Calculated properties

compound & case & functional & remark & shortest bond length Zr-Cl [Å] & longest bond length Zr-Cl [Å] & shortest bond length Zr-O (to the surface) [Å] & longest bond length Zr-O (to the surface) [Å] & height above the adsorbate-free surface's top heavy atom [Å] \\
\hline
amorphous SiO$_2$ with a surface OH density of 4.1 nm⁻² & Zr atom (bonded to 4 Cl, and to 2 O of the surface) of intact adsorbed ZrCl4, areal coverage of 0.69 per square nanometer & r2SCAN+rVV10 & one small patch, and a learned potential made the glass; the surface is metastable, as it has a lower form & 2.33 & 2.44 & 2.33 & 2.38 & 0.7 \\
hydroxylated α-Al$_2$O$_3$(0001) (15.3 bridging OH/nm²) & Zr atom (in Cl2Zr; bonded to 2 Cl, and to 4 O of the surface) of the adsorbed product of the step O-H* + O-ZrCl3* → (O)2ZrCl2* + HCl (earlier: ZrCl4 binds at O-H and loses Cl as HCl), areal coverage of 0.73 per square nanometer & r2SCAN+rVV10 & the product may have lower forms & 2.43 & 2.54 & 1.90 & 2.54 & 1.1 \\